rVV10 run on LiCN₄H₂O (P-1, No. 2), freestanding sheet, 2 layers thick finished: electron affinity = 1.77 eV
r²SCAN run on vacancy-ordered double perovskite Rb2HfCl6 (Fm-3m) finished: lattice parameter a = 10.19 Å
WC run on Fe₆SiSnGe (P-6, No. 174) finished: formation energy = -0.10 eV/atom
PET-MAD-S 1.6 (machine-learned potential) run on ordered Sn₀.₂₅Ge₀.₇₅(100) slab (C2, No. 5), 4.2 Å slab, dangling bonds saturated with H finished: surface energy referenced to the bulk and molecular H₂ = 0.447 J m⁻²
HISS+SOC run on Sc₃Rh₂Al(110) slab (P4/mmm, No. 123), t_film = 9.1 Å finished: calculated energy band gap = 0.00 eV
GGA-PBEsol run on TiIr₂Ga (P4/mmm, No. 123), point defect Sn_Ga, 1 out of 8 finished: substitution energy E_sub = 1.07 eV
GGA-PBEsol run on TiFeCoSn (F-43m), neutral Fe-on-Ti antisite, 32-atom cell finished: density of states N(E) averaged over approximately EF ± 0.4 eV = 0.645 states/eV per atom, degree of spin polarisation around EF = 34.23 %, total spin moment per cell = 12.11 μB, maximum local spin moment = 2.814 μB
r2SCAN+rVV10 run on PtNi3Si4 (P21/m), (010) surface, 6.8 Å film finished: workfunction = 4.86 eV
r²SCAN run on AgCu2 (P3112) finished: formation energy = 0.12 eV/atom
r²SCAN run on Ti₄MnCu (P4/mmm, No. 123), neutral point defect Ti_Cu, relative to the pure elements, supercell of 24 atoms (remark: doubtful: the cells may be in different spin or electronic states, so their differences needn't come from the stated change) finished: energy of formation = 0.72 eV
TASK run on In3Ga2PSb4 (Imm2), (100) surface, 8.8 Å film finished: electron affinity = 3.52 eV
MS-PBEl run on matlockite-type CeOCl, neutral point defect Liᵢ, relative to the pure elements, supercell of 24 atoms (remark: doubtful: it includes the strain energy of another functional's geometry) finished: energy of formation = 0.73 eV